DFT results

Calculations on Sr₂Al₂O₅ in #12 with PET-OMat-S (machine-learned potential) yield a softest optical mode frequency at q = 0 (negative if unstable) of 91.80 cm^-1, an average lattice thermal conductivity at 300 K of 3.634 W m⁻¹ K⁻¹ and an isotopically pure lattice thermal conductivity κ_pure at 300 K, averaged over x, y and z of 3.639 W m⁻¹ K⁻¹. With r2SCAN, we obtain for CoPtAl2 in P21 a near-Fermi-level density of states (DOS, window half-width ≈ 0.4 eV) of 0.291 states/eV per atom, a spin polarisation near the Fermi level of -23.07 %, a highest phonon frequency at q = 0 for the cell used in the calculation of 395.6 cm^-1, a largest atomic spin magnetic moment of 1.219 Bohr magnetons and an energy of mixing ΔE_mix (reference states: PtAl and CoAl, both in space group P213) of -29.45 meV/atom. Calculations on TiNbPt₆ in #123 with PET-MAD-S 1.6 (machine-learned potential) yield an average volume per atom of 15.4 Å^3/atom. Experiment gives unstrained InS (orthorhombic, Pnnm) a band gap of 1.9 eV. Calculations on InS in R3m (-3.6% biaxial strain in the (0001) plane, other dimensions held) with LDA+SOC yield a theoretical band gap Eg of 1.10 eV. With r2SCAN, we obtain for Ti₂AuC in #160 a ρ0λ within the basal plane of 9.534 10⁻¹⁶ Ω m² and a c-axis resistivity scaling figure of merit (ρ0λ) of 15.61 10⁻¹⁶ Ω m². Calculations on Na₂Mg₂Si₂O₇ in #162 with MACE-MPA-0 (machine-learned potential) yield a formation enthalpy of -2.70 eV atom⁻¹. Calculations on Ir₂InPb in #123 with r2SCAN yield a density ρ of 16.35 g/cm^3, a mean distance to the closest neighbouring atom of 2.844 Å, a cell parameter a of 3.120 Å, a unit-cell parameter c of 7.372 Å and an average distance from the Pb site to its 8 nearest neighbors of 2.938 Å. With PET-OMat-S (machine-learned potential), we obtain for GdSc₃In₂N₆ in #156 an incompressibility of 172 GPa. With HSE06, we obtain for ZrFeIrIn in #216 an average volume per atom of 16.2 Å^3/atom. With HSE06, we obtain for NaAu2Cl3 in I4/mmm (remark: doubtful: it relaxed to a cell whose proportions differ from the given one's by over 8%) an electron effective mass m* of 0.45 m₀. With r2SCAN, we obtain for NaHg₂GaTe₄ in #121 a density ρ of 5.977 g/cm^3, a mean distance to the closest neighbouring atom of 2.734 Å, a cell parameter a of 6.784 Å, a unit-cell parameter c of 12.12 Å and an average distance from the Na site to its 4 nearest neighbors of 3.015 Å. Calculations on Mg₆Hf₂ZrIn₃ in #12 with r2SCAN yield a shortest Hf–neighbor distance in the first coordination shell of 3.058 Å and a maximum distance from Hf to its first-shell neighbors of 3.127 Å.